Within r²SCAN, hexagonal Kr [P6₃/mmc, hexagonal] (remark: doubtful: it includes the strain energy of another functional's geometry) is found to have an energy relative to the fcc structure of 0.70 meV/atom.
Within r²SCAN+D3(BJ)-ATM, body-centered cubic Ar is found to have an energy relative to the fcc structure of 4.80 meV/atom.